compound & space group & theory & result \\
\hline
MgZn5 & Cmmm & DFT-r2SCAN & unscreened Drude ħω_p 9.34 eV; unscreened plasma energy (minimum over polarisation directions) 8.73 eV; lowest-energy plasmon 11.92 eV; −ε′/ε″ (633 nm) 2.9; absorptance averaged over the solar spectrum in the opaque limit 11 %; VLT (10 nm film) 20 % \\
trigonal LiBaPd2Ge2 & P-3m1 & DFT-r2SCAN & unscreened Drude ħω_p 4.54 eV; unscreened plasma energy (minimum over polarisation directions) 2.72 eV; lowest-energy plasmon 11.25 eV; −ε′/ε″ (633 nm) 0.02; absorptance averaged over the solar spectrum in the opaque limit 43 %; VLT (10 nm film) 35 % \\
tetragonal SrMg6In2 & P4/mmm & DFT-r2SCAN & unscreened Drude ħω_p 5.50 eV; unscreened plasma energy (minimum over polarisation directions) 5.33 eV; lowest-energy plasmon 10.81 eV; −ε′/ε″ (633 nm) 0.94; absorptance averaged over the solar spectrum in the opaque limit 26 %; VLT (10 nm film) 23 % \\
rhombohedral VMnRu4Si2 & R-3m & DFT-r2SCAN & unscreened Drude ħω_p 2.86 eV; unscreened plasma energy (minimum over polarisation directions) 2.50 eV; lowest-energy plasmon 21.00 eV; absorptance averaged over the solar spectrum in the opaque limit 47 %; VLT (10 nm film) 12 %; energy width ΔE of the hyperbolic window 0.00 eV \\
tetragonal RhPt2Cu & I4/mmm & DFT-r2SCAN & unscreened Drude ħω_p 4.81 eV; unscreened plasma energy (minimum over polarisation directions) 3.36 eV; −ε′/ε″ (633 nm) 0.70; absorptance averaged over the solar spectrum in the opaque limit 27 %; VLT (10 nm film) 13 %; energy width ΔE of the hyperbolic window 0.00 eV \\
orthorhombic MnFe & Pmmn & DFT-r2SCAN & unscreened Drude ħω_p 3.70 eV; unscreened plasma energy (minimum over polarisation directions) 1.74 eV; lowest-energy plasmon 15.17 eV; −ε′/ε″ (633 nm) 0.03; absorptance averaged over the solar spectrum in the opaque limit 42 %; VLT (10 nm film) 18 % \\
trigonal La2IrPd3In2 & P3m1 & DFT-r2SCAN & unscreened Drude ħω_p 3.99 eV; unscreened plasma energy (minimum over polarisation directions) 2.74 eV; lowest-energy plasmon 11.62 eV; −ε′/ε″ (633 nm) 0.36; absorptance averaged over the solar spectrum in the opaque limit 40 %; VLT (10 nm film) 35 % \\
Ti2TaP2 & P4/mbm & DFT-r2SCAN & unscreened Drude ħω_p 3.92 eV; unscreened plasma energy (minimum over polarisation directions) 3.28 eV; lowest-energy plasmon 20.60 eV; −ε′/ε″ (633 nm) 0.20; absorptance averaged over the solar spectrum in the opaque limit 41 %; VLT (10 nm film) 28 % \\
Ni5Zn6 & Immm & DFT-r2SCAN & unscreened Drude ħω_p 4.94 eV; unscreened plasma energy (minimum over polarisation directions) 4.41 eV; lowest-energy plasmon 13.93 eV; −ε′/ε″ (633 nm) 0.67; absorptance averaged over the solar spectrum in the opaque limit 36 %; VLT (10 nm film) 37 % \\
La3Ir7Zn2 & R-3m & DFT-r2SCAN & unscreened Drude ħω_p 2.04 eV; unscreened plasma energy (minimum over polarisation directions) 1.94 eV; lowest-energy plasmon 12.93 eV; −ε′/ε″ (633 nm) 0.34; absorptance averaged over the solar spectrum in the opaque limit 37 %; VLT (10 nm film) 18 % \\
YAgAu2 & Pmmn & DFT-r2SCAN & unscreened Drude ħω_p 5.13 eV; unscreened plasma energy (minimum over polarisation directions) 4.62 eV; lowest-energy plasmon 11.25 eV; −ε′/ε″ (633 nm) 0.99; absorptance averaged over the solar spectrum in the opaque limit 32 %; VLT (10 nm film) 37 % \\
Mg4ZrPt15 & P4/mmm & DFT-r2SCAN & unscreened Drude ħω_p 4.74 eV; unscreened plasma energy (minimum over polarisation directions) 3.70 eV; lowest-energy plasmon 20.98 eV; absorptance averaged over the solar spectrum in the opaque limit 35 %; VLT (10 nm film) 14 %; energy width ΔE of the hyperbolic window 0.00 eV \\
hexagonal La2Rh9B6 & P6/mmm & DFT-r2SCAN & unscreened Drude ħω_p 3.20 eV; unscreened plasma energy (minimum over polarisation directions) 3.06 eV; lowest-energy plasmon 15.33 eV; absorptance averaged over the solar spectrum in the opaque limit 51 %; VLT (10 nm film) 31 %; energy width ΔE of the hyperbolic window 0.00 eV \\
tetragonal Ni4RhPt & P4/mmm & DFT-r2SCAN & unscreened Drude ħω_p 6.80 eV; unscreened plasma energy (minimum over polarisation directions) 5.98 eV; −ε′/ε″ (633 nm) 0.81; absorptance averaged over the solar spectrum in the opaque limit 25 %; VLT (10 nm film) 18 %; energy width ΔE of the hyperbolic window 0.00 eV \\
monoclinic AgPd2Te2 & C2/m & DFT-r2SCAN & unscreened Drude ħω_p 5.24 eV; unscreened plasma energy (minimum over polarisation directions) 5.02 eV; lowest-energy plasmon 12.20 eV; −ε′/ε″ (633 nm) 0.99; absorptance averaged over the solar spectrum in the opaque limit 38 %; VLT (10 nm film) 61 % \\
tetragonal La2Pd3AlGe4 & P-4m2 & DFT-r2SCAN & unscreened Drude ħω_p 4.36 eV; unscreened plasma energy (minimum over polarisation directions) 2.59 eV; lowest-energy plasmon 13.70 eV; absorptance averaged over the solar spectrum in the opaque limit 45 %; VLT (10 nm film) 26 %; energy width ΔE of the hyperbolic window 0.00 eV \\